First-principles data

r²SCAN+rVV10 run on 3R-NbS2 (R3m, No. 160) finished: volume = 19.7 Å³/atom
DFT-r2SCAN run on PbZrO4 (I41/a, No. 88) finished: depth of the self-trapped hole's level = 1.08 eV, hole self-trapping energy = 0.294 eV
DFT-HSE06 run on CsSbS2 (P21/c) finished: computed least direct gap = 2.79 eV, computed band gap with spin-orbit coupling = 2.59 eV
DFT-r2SCAN run on MoN2 (P-6m2, No. 187), Li in an interstitial position (Li_i) finished: volume that one added Li atom takes up = 5.2 Å³, change of the cell's net moment with one Li atom added = 0.00 μB
r²SCAN+rVV10, without spin-orbit coupling, over all directions run on RbYCdS3 (Cmcm, No. 63) finished: electron effective mass = 0.61 m_e
DFT-HSE06 run on PbSi4Te4Se (R3m, No. 160) finished: computed band gap = 0.28 eV
HSEsol run on ZrNbO4F (Cc, No. 9) finished: computed least direct gap = 4.78 eV, computed band gap with spin-orbit coupling = 4.64 eV, density = 5.09 g/cm³, energy above competing phases = 46 meV/atom
DD-r²SCANH with spin-orbit coupling run on InVO4 (Cmcm, No. 63) finished: computed band gap = 5.88 eV
DFT-r2SCAN run on Fe6CoAl (R-3m, No. 166), (02-21) facet finished: surface energy = 2.41 J/m2
DFT-r2SCAN run on Sc6Cu2O (P21/c) finished: density = 4.19 g/cm³, energy above competing phases = 20 meV/atom, cohesive energy = 4.74 eV/atom, states at Fermi level = 0.13 per eV per atom
r²SCAN+rVV10 run on AgMg2AlTe4 (I-42m, No. 121), neutral Mg vacancy (VMg), magnesium chemical potential at its upper limit finished: formation energy = 3.90 eV
DFT-r2SCAN run on SrRhTeO6 (P312, No. 149) finished: lowest optical vibration at Γ = 126 cm⁻¹
r²SCAN+rVV10 run on Na2AgIn3 (Cm) finished: shear modulus = 13 GPa, Young's modulus = 33 GPa
DFT-r2SCAN run on FePd9Ga2 (P4/mmm, No. 123) finished: density = 10.95 g/cm³, energy above competing phases = 44 meV/atom, cohesive energy = 4.29 eV/atom, states at Fermi level = 0.72 per eV per atom
DFT-r2SCAN run on CsPdAs (Immm, No. 71) finished: bulk modulus = 39 GPa
DFT-r2SCAN run on Fe4Pd5 (I4/mmm) finished: largest atomic moment = 3.29 μB, magnetisation = 1.34 T, size of the spin polarisation at Fermi level = 72 %, lead of parallel spins over the best other order = 32 meV per magnetic atom
DFT-r2SCAN run on Na2SO3 (P-3, No. 147), (0001) facet (remark: on (0001), next to Na and O) finished: barrier to splitting adsorbed H2 in r2SCAN = 1.94 eV, barrier to splitting gaseous H2 in r2SCAN = 1.874 eV, transition-state energy for splitting H2 in r2SCAN = 1.87 eV
r²SCAN+rVV10 run on Zr2TiO6 (P42/mnm, No. 136), (110) facet finished: ionization potential = 7.63 eV
DFT-HSE06 run on TiSnO4 (P2/c, No. 13) finished: magnetic moment = 0.00 μB/atom
DFT-r2SCAN run on VFe2Be (Fm-3m), (210) surface finished: work function = 4.08 eV
the study of a defect (r²SCAN+rVV10, against HSE06's band edges) run on CdSnSbP (Cc, No. 9), substitutional Ge impurity at the Sb site (GeSb) finished: defect's formation energy in mid-gap, under the growth that favours it = 0.68 eV
DFT-r2SCAN run on Cd2B2O5 (P-1, No. 2), (10-1) facet finished: surface energy = 0.61 J/m2
DFT-r2SCAN run on La9Sb5O5 (P4/n, No. 85), (001) facet (remark: on (001), next to La) finished: barrier to splitting adsorbed H2 in r2SCAN = 0.67 eV, barrier to splitting gaseous H2 in r2SCAN = 0.589 eV, energy of H2's fragments side by side in r2SCAN = -0.51 eV, transition-state energy for splitting H2 in r2SCAN = 0.59 eV
r²SCANh run on LaBi16Sc15O48 (R3, No. 146) finished: computed band gap = 4.07 eV